{"formula": "bare W(110) slab", "case": "reaction HfCp2Me2 → Hf(C5H5)2Me* + Me* (HfCp2Me2 = bis(cyclopentadienyl)dimethylhafnium) at a full inhibitor layer of aniline (bound by aniline → C6H6N* + ½ H2; 2.7 per nm²), lateral cell area: 1.48 nm²", "xc": "optB88-vdW//r²SCAN+rVV10", "remark": "not checked against measurements; from a constrained structure, not a true saddle; its electronic state is in doubt", "transition-state energy referenced to the reactants at infinite separation [eV]": 2.34, "transition-state energy relative to the adsorbed state [eV]": 3.30}
{"formula": "amorphous HfO2 with 6.7 OH per nm²", "case": "reaction O-H* + Hf(OiPr)4 → O-Hf(OiPr)3* + iPrOH (Hf(OiPr)4 = tetraisopropoxohafnium) at a full inhibitor layer of bis(dimethylamino)dimethylsilane (bound by SiMe2(NMe2)2 + H* → SiC4H12N* + C2H7N; 1.7 per nm²), less one molecule per cell,, 1.19 nm² cell, gas at 10 Pa", "xc": "transition-state theory on HSE06-D3(BJ)//r²SCAN+rVV10", "remark": "not checked against measurements; one patch of a glass that a learned potential made; with estimated vibrations", "log10(k_rev/s⁻¹) at 250 °C": 7.6, "activation energy from the local Arrhenius slope for gaseous product desorption at 250 °C [eV]": 0.58, "lg(k_des/s⁻¹) for gaseous product desorption, T = 250 °C": 11.8, "log10 of the reactive sticking probability at 250 °C": 0.0}
{"formula": "bare Ru(0001)", "case": "reaction MoO2(acac)2 → C10H13MoO6* + H* (by C-H scission; MoO2(acac)2 = bis(acetylacetonato)dioxomolybdenum), 1.57 nm² cell", "xc": "r²SCAN+rVV10", "remark": "a structure isn't fully relaxed", "d_TS(C–H) of the bond cleaved in the reaction [Å]": 1.39, "lower bound for the imaginary normal-mode frequency of the first-order saddle point [1/cm]": 710, "zero-point energy correction to the transition-state energy relative to the separated reactants [eV]": -0.18}
{"formula": "bare (100) face of TiN", "case": "reaction Mn(EtCp)2 → Mn(EtCp)* + EtCp* (Mn(EtCp)2 = bis(ethylcyclopentadienyl)manganese), lateral cell area: 1.16 nm²", "xc": "optB88-vdW//r²SCAN+rVV10", "remark": "r2SCAN+rVV10 missed its lab check on barriers; a higher saddle may lie on the way; a lower path may exist; a structure isn't fully relaxed; crowded by its periodic images; the adsorbed molecule has a nearly broken bond", "transition-state energy relative to the adsorbed state [eV]": -0.08}
{"formula": "bare Cu(111)", "case": "dicarbonyl(cyclopentadienyl)(ethyl)ruthenium adsorbed on a full inhibitor layer of aniline (bound by aniline → C6H6N* + ½ H2; 5.4 per nm²), less one molecule per cell,, 1.48 nm² cell, gas at 10 Pa", "xc": "transition-state theory on rev-vdW-DF2//r²SCAN+rVV10", "remark": "not checked against measurements; with estimated vibrations", "log₁₀ of the equilibrium fractional surface coverage of the undissociated molecule at 250 °C, reactions excluded": -9.9}
{"formula": "methylated amorphous SiO2 (a model of SiOCH), with 2.8 Si-CH3 and 1.4 OH per nm²", "case": "reaction O-H* + Co(iPr-amd)2 → O-Co(iPr-amd)* + HiPr-amd (Co(iPr-amd)2 = bis(N,N'-diisopropylacetamidinato)cobalt) at a full inhibitor layer of (dimethylamino)trimethylsilane (bound by SiMe3(NMe2) + H* → SiC3H9* + C2H7N; 0.7 per nm²), 1.45 nm² cell", "xc": "optB88-vdW//r²SCAN+rVV10", "remark": "not checked against measurements; one patch of a glass that a learned potential made; the slab may have a lower form", "overall reaction energy, separated reactants to separated products [eV]": 0.06}